Pd9P (11-21) (P-62m) by r2SCAN meta-GGA → surface energy per unit area 1.53 J/m^2
BaMg2(SO4)3 (10-14) (R-3c) by r2SCAN meta-GGA → VBM depth below vacuum 7.41 eV
Bi2ScO4Br (P4/mmm) by r2SCAN meta-GGA → V/N 16.5 Å3/atom
PtIrBrCl7 (001) (C222) by r²SCAN+rVV10 → surface energy per unit area 0.15 J/m^2
CeHfN2 (R-3m) by r2SCAN meta-GGA → E_f -1.87 eV/atom
Ce4H(NH2)3N4 (Pm) by GGA-PBEsol → theoretical density 5.75 g/cm3
HoPtCuSi2 (P4/nmm) by GGA-PBEsol → theoretical density 9.88 g/cm3, DOS at EF 0.31 per eV per atom
Ir/Rh/Pt(111) at +0.5% strain by PBE → d-band centre position Ed -2.14 eV, lowest exchange energy Eex with the second layer 0.06 eV, signed deviation of OH from the scaling relation 0.08 eV, ORR overpotential 1.18 V